First-principles data

- Al2SiO5 (Pnnm), under 4 GPa pressure: r2SCAN calculated band-gap energy 5.75 eV [experiment: Al2SiO5 (andalusite, Pnnm) at ambient pressure: band gap 9.2 eV (300 K, normal-incidence specular reflectance)]